Calculated properties

## magnesia, Os_Mg, charge +3, spin 3/2, about Oh symmetry, nucleus: Mg with 6 O at 2.03 to 2.18 Å, 3.06 Å from the atom with the most spin, mean of 12 alike
r2SCAN on HSE06 geometries results
quadrupole coupling eQVzz/h of ²⁵Mg: -3.30 MHz
net spin on the atom (in its Voronoi cell): 0.004 electrons